{"compound": "OH on the bare titanium (0001) surface", "system": "molecular adsorption, coverage 0.84 nm⁻²", "method": "r2SCAN+rVV10", "remark": "this method missed its lab check; the slab's magnetism is unchecked; the slab's magnetism is probably much exaggerated; at best metastable, as a reacted form is lower in r2SCAN+rVV10", "E_ads (negative for stable adsorption) [eV]": -5.67}
{"compound": "bare Mo(110)", "system": "C atom (in CH3O; bonded to 3 H and O) of reacted MeOH (split into CH3O (on Mo) and H (on Mo)), coverage 0.89 per nm²", "method": "RPBE ΔSCF on r2SCAN+rVV10 geometries", "remark": "other products may be lower", "C 1s core-electron binding energy (CEBE) from EF on a scale anchored to one measured line [eV]": 286.24}
{"compound": "chlorinated (-111)-oriented slab of monoclinic HfO2 with 9.2 × 10¹⁴ chlorine atoms per cm²", "system": "ligand transfer Cl* + Sn(acac)2 → acac* + SnCl(acac), which hands acac to a top Hf atom (originally bonded to 4 O and 3 Cl), simulation cell with a 1.31 nm² cross-section parallel to the surface", "method": "ωB97M-V//r2SCAN+rVV10", "remark": "r2SCAN+rVV10 missed its lab check on barriers; a far lower form of the product probably exists; a lower path may exist; includes the strain of a crowded layer; the saddle may be that of another motion", "reverse reaction barrier with the products still adsorbed [eV]": 1.17}
{"compound": "an interstitial H2 molecule in amorphous InGaZnO4 (cooled at 270 K/ps)", "method": "HSE06 (relaxed in HSE06)", "remark": "a learned potential made the glass; not checked against measurements", "H2 migration barrier standard deviation (lowest single hop per site, over sites next to voids, defect charge 0) [eV]": 0.49, "σ of the lowest single-step Ea over void-adjacent sites (H2 → M–H + O–H, q = 0) [eV]": 0.15}
{"compound": "bare GaAs(001)-β2(2×4)", "system": "reaction PH2C(CH3)3(g) → PHC(CH3)3* + H* (dissociative adsorption; PHC(CH3)3 goes to the Ga atom and H to the As atom) at a threefold atom at the trench's edge and the dimer atom that it bears (bare Ga and bare As), cell cross-section 2.55 nm² parallel to the surface", "method": "HSE06-D3(BJ)//r2SCAN+rVV10", "remark": "r2SCAN+rVV10 missed its lab check on barriers", "energy barrier measured from the adsorbed state [eV]": 1.39, "transition state energy with respect to the isolated reactants [eV]": -0.21, "energy barrier of the reverse step [eV]": 0.72}
{"compound": "clean RuAl(110)", "system": "surface Ru atom (bonded to 6 Al and 4 Ru, and to Al of the adsorbate; level with the adsorbate-free surface's top heavy atom) beside reacted AlCl3 (split into AlCl2 (on Ru) and Cl (on Al and Ru)), surface coverage 1.00 nm⁻²", "method": "r2SCAN+rVV10", "remark": "other products may be lower", "smallest bond length d(Ru–Al) [Å]": 2.54, "longest Ru–Al bond [Å]": 2.62, "minimum bond distance r_min(Ru–Ru) [Å]": 2.77, "longest Ru-Ru bond distance [Å]": 3.14, "d(Ru–Al_ads) [Å]": 2.42}
{"compound": "free-standing θ-Al2O3(100) slab (C2/m) with 6 cation layers", "system": "2×1 slab supercell, top and bottom each binding 2 NH3 per 33 Å² cell, (hkl) in the 11.8 × 2.9 × 5.6 Å setting", "method": "r2SCAN+rVV10", "remark": "not checked against measurements", "(d_1,2 − d_bulk)/d_bulk for cation planes numbered from the surface (mean over both sides of the slab) [%]": 0.1, "(d_2,3 − d_bulk)/d_bulk for cation planes numbered from the surface (mean over both sides of the slab) [%]": -0.5, "(d_3,4 − d_bulk)/d_bulk for cation planes numbered from the surface (mean over both sides of the slab) [%]": 0.0}
{"compound": "Ia-3 phase of In2O3 with germanium incorporated at 3.12% of its indium sites (9.5×10²⁰ dopants per cm³)", "system": "ordered neutral dopants, site CN = 6 (O neighbors), undoped-host lattice (r2SCAN), site sym. -3, w/o SOC", "method": "LAK on r2SCAN geometries", "remark": "the same calculation in HSE06 missed its lab check; another form is close in energy, and other methods may prefer it", "EF − E_VBM [eV]": 2.986, "upward shift of the absorption onset energy [eV]": 1.085, "optical m* for n-type carriers [m₀]": 0.394, "ωp (unscreened) [eV]": 1.83}
{"compound": "a-TiO2 slab with 4.1 surface OH per nm²", "system": "MoO2Cl2 adsorbed on a full inhibitor layer of butanethiol (bound by BuSH + OH* → C4H9S* + H2O; 2.7 per nm²), cell footprint 1.46 nm²", "method": "r2SCAN+rVV10", "remark": "not checked against measurements; one patch of a glass that a learned potential made", "energy change on adsorption of the intact molecule (negative if bound) [eV]": -1.31}
{"compound": "slab of Si(001) with an otherwise unterminated 2×1 surface", "system": "loss peak (mostly the Ge-H stretch of GeH bonded to three Si) in the infrared difference spectrum (after less before, reacting groups only, field normal to the surface, 20 cm-1 line width) of the step Cl* + H* → HCl(g) (at the two atoms of one dimer (Si-Cl and Ge-H)), cell covering 2.4 square nanometres", "method": "r2SCAN+rVV10", "remark": "the product may have lower forms", "wave number (harmonic) [cm^-1]": 2083}
{"compound": "aqueous cleavage of the Si-O bond of Si(OH)-O at a bridgehead of the cage Si(OSiH2O)3SiH (a cluster model of SiO2) by HF with H3O⁺", "system": "associative mechanism, 3 additional explicit waters, preformed etchant complex at 1 mol/L", "method": "ωB97M-V/C-PCM//B3LYP-D4", "remark": "this method missed its lab check", "Gibbs free energy barrier at 25 °C (largest rise from the reactants or any preceding minimum) [kJ mol⁻¹]": 81.8, "log10(k_Eyring/s⁻¹) per bond at 25 °C with 1 mol/L pre-associated etchant": -1.5}
{"compound": "bixbyite indium oxide", "space_group": "No. 206", "system": "O self-interstitial (O_i), charge +1, spin 1/2, about C1 symmetry, nucleus: In with 6 O at 2.12 to 2.24 Å, 4.62 Å from the atom with the most spin", "method": "DD-PBE0 on HSE06 geometries", "quadrupolar coupling constant CQ of ¹¹⁵In [MHz]": 144, "spin density integrated over the atom's Voronoi cell [electrons]": 0.000}
{"compound": "an adlayer of atomic Si on Si-terminated Mo3Si(110)", "system": "1.35 nm² cell", "method": "RPBE//rev-vdW-DF2", "remark": "not checked against measurements", "E_f per adsorbate at 0.7 nm⁻² (average, referenced to SiH4(g) and H2(g)) [eV]": -0.29, "E_f per adsorbate at 3.0 nm⁻² (average, referenced to SiH4(g) and H2(g)) [eV]": -0.32, "E_f per adsorbate at 5.9 nm⁻² (average, referenced to SiH4(g) and H2(g)) [eV]": -0.28, "E_f per adsorbate at 8.9 nm⁻² (average, referenced to SiH4(g) and H2(g)) [eV]": -0.14, "E_f per adsorbate at 11.8 nm⁻² (average, referenced to SiH4(g) and H2(g)) [eV]": -0.06, "E_f per adsorbate at 14.8 nm⁻² (average, referenced to SiH4(g) and H2(g)) [eV]": 0.02}
{"compound": "ZrO2 glass", "system": "reaction Zr-O + HCl → Zr-Cl + H-O of one molecule with one Zr-O bond, one bond chosen as representative, 2.02 Å long, coordination 7 O at the attacked Zr and 3 Zr at the leaving O, angles to the bond at that O 107° and 145°", "method": "PBE0-D3(BJ) on r2SCAN+rVV10 geometries", "remark": "a learned potential made the glass", "calculated band gap Eg at Γ of the pristine host (no molecule present) [eV]": 5.95}
{"compound": "Sc single atom on suspended monolayer h-BN with a single V_B defect", "system": "adsorption site, 71-atom periodic sheet", "method": "HSE06+rVV10 on r2SCAN+rVV10 geometries", "ε_HOMO relative to E_vac on the atom's side [eV]": -5.71, "energy of the lowest unoccupied state referenced to the atom-side vacuum level [eV]": -1.89}
{"compound": "(101)-oriented α-cristobalite SiO2 with a single-silanol surface concentration of 4.9 × 10¹⁴ cm⁻²", "system": "O atom (in AlClHO; bonded to H and Al; accepting an H bond from O) of the adsorbed product of the step O-AlCl2* + H2O → O-AlCl(OH)* + HCl (earlier: AlCl3 monomer binds at O-H and loses Cl as HCl), surface coverage 0.61 nm⁻²", "method": "r2SCAN+rVV10", "remark": "the product may have lower forms", "bond distance R(O–H) [Å]": 0.96, "bond distance R(O–Al) [Å]": 1.72, "acceptor···H separation in the H bond accepted from O–H [Å]": 1.69, "vertical position with respect to the top non-H surface atom prior to adsorption [Å]": 1.3}
{"compound": "Ir(CH2CHCCH2)Cp adsorbed on Ir(111)", "method": "optB88-vdW//rev-vdW-DF2", "remark": "the same calculation in rev-vdW-DF2 missed its lab check", "formation energy w.r.t. Ir(s) + CH4(g) + H2(g) [eV]": 7.78}
{"compound": "the gas-phase dissociative electron attachment e⁻ + TaOCl3 → TaCl3⁻ + O", "method": "r2SCAN-D4//ωB97X-D3(BJ)", "remark": "not checked against measurements; a ground state's spin is unsure", "thermochemical threshold Eth(0 K) [eV]": 6.97}
{"compound": "bare cubic TaN(100), distorted", "system": "reaction HfI4 → HfI3* + I*, cell footprint 1.54 nm²", "method": "rev-vdW-DF2//r2SCAN+rVV10", "remark": "not checked against measurements; a structure isn't fully relaxed; its electronic state is in doubt; the ideal slab's distortion is peculiar to this cell; the product is barely a minimum", "reaction energy from the separated reactants to the adsorbed products [eV]": -3.36}
{"compound": "wurtzite-type AlN with scandium substituted on 33.3% of the cation sites", "system": "single-domain (0001) epitaxial film, -2% biaxial strain, alloy modeled by one Al32Sc16N48 SQS", "method": "PBEsol", "remark": "not checked against measurements", "piezoelectric charge constant d33,f of a clamped film, perpendicular to the film plane [pm/V]": 7.88}
{"compound": "β-silicon nitride", "system": "Ta substitutional on Si (Ta_Si)", "method": "HSE06", "remark": "this charge state isn't settled", "dNN(Ta–N) at q = -2 [Å]": 1.99, "magnitude of the Ta displacement from its lattice site for defect charge -2 [Å]": 0.41, "dNN(Ta–N) at q = -4 [Å]": 1.82, "magnitude of the Ta displacement from its lattice site for defect charge -4 [Å]": 0.75}
{"compound": "amorphous Ga-Zn oxide (Ga:Zn = 2:1)", "system": "O atom (bonded to 2 Ga and 1 Zn; 2.95 Å from the defect) at interstitial H (charge -1; as a hydroxyl; nearest metals Ga at 2.5 Å, Ga at 2.5 Å, Zn at 2.9 Å, Ga at 3.0 Å and Ga at 3.2 Å)", "method": "HSE06 on r2SCAN geometries", "remark": "such values missed their lab check; a learned potential made the glass; metals trap two of the electrons, and in HSE06 such forms are almost never as stable as charge +1; includes a lasting rearrangement of the glass", "¹⁷O quadrupole coupling C_Q (eQV_zz/h) [MHz]": 4.56}
{"compound": "Pca2₁ HfO2 with 6.25% Ce on the cation sites", "system": "(111)-oriented film, ε = +1% (biaxial), one Hf30Ce2O64 special quasirandom structure, monodomain, x1 along the long cell axis, x3 along P referenced to fluorite", "method": "r2SCAN+rVV10", "clamped-ion piezoelectric constant e33 [C/m2]": 0.62, "ion-relaxation contribution to e33 [C/m2]": -2.01, "clamped-ion C33 [GPa]": 434}
{"compound": "the gas-phase dissociative ionization e⁻ + Se(SiMe3)Cl → Se(SiMe3) + Cl⁺ + 2 e⁻", "method": "CCSD(T)//ωB97X-D3(BJ)", "remark": "not checked against measurements", "thermochemical threshold Eth(0 K) [eV]": 15.50}